an added nitrogen atom in amorphous Ta50N32O18 (avg. across cells) was studied in r2SCAN on a learned potential's geometries (remark: a learned potential made the glass; too high, as those sites weren't relaxed in DFT), where its median energy of the non-lowest sites above the most stable equals 4.07 eV.